DFT results

A Ge_In center (site 1 of 5) in In5GaPSb5 in #8 (1 in every 15 substituted) was studied in PBEsol (remark: doubtful), where its substitution energy equals 0.68 eV.